Simulation summary

Q: What does rev-vdW-DF2 give for HCOO on (CH3)3CN-precovered Mo(110) (1.7 (CH3)3CN/nm²) (cell cross-section 1.75 nm^2) (remark: this method missed its lab check on clean surfaces; the clean surface's cell may differ in width)?
A: The adsorption energy difference from the bare surface (positive if weaker) is -0.12 eV.